At the r²SCAN level, an O atom (bonded to 2 Ga and 1 Zn; 2.95 Å from the defect) at interstitial H (charge -1; as H on metal; nearest metals In at 1.8 Å, Ga at 3.0 Å, Ga at 3.0 Å, In at 3.0 Å and Zn at 3.1 Å) in InGaZnO<sub>4</sub> (amorphous, low density, 4.75 g/cm³) (remark: not checked against measurements; a learned potential made the glass; usually not the lowest form at this charge; without the cell's charged background, about 0.2 eV higher per unit of positive charge; with the core hole its sign may differ) shows an initial-state O 1s binding energy relative to the average for oxygen in the defect-free film of 0.35 eV and an O 1s binding energy shift in the initial-state approximation, relative to the same atom without the defect of -0.13 eV.